formula; symmetry; functional; remark; ΔE_mix vs. I4/mcm SrTiO3 and I4/mcm BaTiO3 [meV per atom]
BST50; Fm-3m, cubic; PBEsol+U; doubtful: the cell and its end members may not have kept one structure; 8.660